Calculated properties

With r2SCAN meta-GGA, we obtain for Ba3Cu2Si4 [C2/m] a formation enthalpy of -0.42 eV/atom.
Calculations on Ti$_8$WSb$_2$ [Immm] with r2SCAN meta-GGA yield a formation enthalpy of -0.24 eV/atom.